amorphous InGaZnO4 quenched at 270 K/ps, O atom (of a hydroxyl; neighbours Ga at 1.85 Å (which has 4 O), Ga at 1.99 Å (5 O); H at 0.982 Å; 0.98 Å from the defect) at interstitial H (charge +1; as a hydroxyl; nearest metals Ga at 2.3 Å, Zn at 2.5 Å, Zn at 2.6 Å, Ga at 2.6 Å and Zn at 2.8 Å) by DFT-r2SCAN (remark: not checked against measurements; a learned potential made the glass; includes a lasting rearrangement of the glass; without the cell's charged background, about 0.2 eV higher per unit of positive charge; with the core hole its sign may differ) => initial-state O 1s core-level shift (CLS) from the mean O binding energy in the defect-free film 0.69 eV, initial-state ΔBE(O 1s) vs. the same atom without the defect 1.08 eV
amorphous SiO2 with an OH coverage of 4.1 nm⁻², etch step (*O)2SiF(OH) + HF(g) + HF(g) → (*O)SiF2(OH) + *OH + HF(g) (HF breaking the Si-O back bond, with a second HF as the proton's relay), site with one Si atom initially bonded to one F (1.59 Å) and three O (1.59, 1.61, 1.63 Å), 1.45 nm² surface cell by rev-vdW-DF2//r2SCAN+rVV10 (remark: not checked against measurements; one patch of a glass that a learned potential made; one site of one small amorphous model; the reference surface relaxed to a lower form; the surface is metastable, as it has a lower form) => initial-state coadsorption energy E_coads for both molecules (negative values indicate binding) -1.08 eV, energy of the separated products relative to the separated reactants -0.21 eV, ΔE_rxn (separated reactants → separated products, most favourable site found) -0.68 eV, ΔE from separated reactants to adsorbed products, prior to desorption -0.87 eV